{"formula": "As-doped a-Ti₀.₆₂(Si,Ge)0.38/Si₀.₅Ge₀.₅ interface (sample 3, dopant on Si site 1 in layer 1, coordination 3 Ti + 2 Ge + 1 Si)", "xc": "a tunnelling model on HSE06 with spin–orbit coupling", "log10 of the contact resistivity in Ω cm²": -8.83}
{"formula": "oxygen on a monolayer of Tc on Ru(0001)", "xc": "the mean of r2SCAN and BEEF-vdW", "O adsorption energy at 1/4 ML [eV]": -3.69, "O adsorption energy from 1/4 to 1/2 ML [eV]": -3.33, "O adsorption energy from 1/2 to 1 ML [eV]": -2.93, "change in work function at 1/4 ML [eV]": 0.20, "upright O vibration at 1/4 ML [cm⁻¹]": 517, "energy of swapping the top two layers under oxygen [eV/atom]": 0.25}
{"formula": "Si hopping along Si⁴⁺-O-Si⁴⁺ in amorphous SiO2 with an oxygen vacancy (across 27: Si-O-Si 132°)", "xc": "PET-MAD (a learned potential)", "formation energy relative to the atom in crystalline Si [eV]": 2.28, "energy change in the hop [eV]": -0.209}
{"formula": "Pb migration along O-Zn-O (Zn substituting for Si⁴⁺) at the Si(110)/SiO₂ interface (model D, around site 8, Si-O-Si angles 127° and 136°)", "xc": "PET-MAD (a learned potential)", "formation energy relative to the atom in crystalline Si [eV]": -3.76, "migration barrier [eV]": 2.15}
{"formula": "across-type hop 12 of one Si atom along Si²⁺–O–C at the -1.8%-strained Si(110)–SiO₂ boundary (model D, 134° Si–O–Si bridge with its Si³⁺ replaced by C)", "xc": "PET-MAD (a learned potential)", "formation energy relative to the atom in crystalline Si [eV]": 3.03, "energy change in the hop [eV]": -1.14}
{"formula": "arsenic diffusion via the Si¹⁺-O-Sn route with tin substituted for Si⁴⁺ in model A of the Si(110)/SiO₂ interface (across path 34, Si-O-Si bond angle 164°) at a strain of +4.5%", "xc": "r2SCAN (VASP, on a learned potential's structure, spin orbit: False)", "formation energy relative to the atom in crystalline Si [eV]": 2.45, "energy change in the hop [eV]": -0.816}
{"formula": "O₂ on the Sc(0001) surface with 1/2 monolayer of preadsorbed oxygen", "xc": "r2SCAN (our DFT code, free layers: 2, k points: 12, layers: 4)", "O2 dissociation barrier [eV]": 0.00, "O2 dissociative adsorption energy [eV]": -13.5, "work function before O2 arrives [eV]": 3.18}
{"formula": "the insertion of BCl into H3Si-Cl", "xc": "CCSD(T) (Psi4, jul-cc-pV(D+d)Z)", "binding energy of the complex [kJ/mol]": 4.84, "insertion barrier [kJ/mol]": 42.18, "reaction energy [kJ/mol]": -222.41}
{"formula": "a Σ11(113) grain boundary in Ir with C in hole 1", "xc": "LDA (SIESTA, unrelaxed, minimal basis)", "specific resistance [fΩ m²]": 0.32}
{"formula": "O₂ on Re_ML/Ir(111) (ε = -3.6%, θ_O = 3/4 ML)", "xc": "the mean of r2SCAN and BEEF-vdW", "remark": "may be unconverged", "work function before O2 arrives [eV]": 6.37}
{"formula": "oxygen on a monolayer of Ru on Os on Pd(111) at +4% strain", "xc": "the mean of r2SCAN and BEEF-vdW", "O adsorption energy at 1/4 ML [eV]": -3.10, "O adsorption energy from 1/4 to 1/2 ML [eV]": -2.41, "O adsorption energy from 1/2 to 1 ML [eV]": -2.05, "change in work function at 1/4 ML [eV]": 0.44, "upright O vibration at 1/4 ML [cm⁻¹]": 428, "energy of swapping the top two layers under oxygen [eV/atom]": 0.12}
{"formula": "a-Ti₀.₆₂(Si,Ge)0.38/Si₀.₅Ge₀.₅ contact sample 3 with Sn incorporated on Ge site 3 (layer 1, neighbouring atoms: 3 Ti, 1 Ge, 2 Si)", "xc": "HSE06 (VASP, unrelaxed)", "segregation energy from the bulk [eV]": -0.0882, "shift of the electron barrier [eV]": 0.00263}